DFT results

- ordered Si0.125Ge0.875 (P-43m, #215): PW91 (remark: doubtful: it includes the strain energy of another functional's geometry) energy of mixing from Si and Ge in the Fd-3m structure 9.491 meV/atom